Computed values

formula; system; theory; remark; average reaction energy from 6.0 per nm² to this coverage [eV]
initially bare amorphous InGaZnO4, after replacing 7.7 O per nm² by 2 Cl each; reaction O(surface) + 2 HCl(g) → 2 Cl(surface) + H2O(g), 1.16 nm² cell; rev-vdW-DF2//r2SCAN+rVV10; "not checked against measurements; a rebuilt layer, which a real surface needn't reach; one patch of a glass that a learned potential made"; -0.88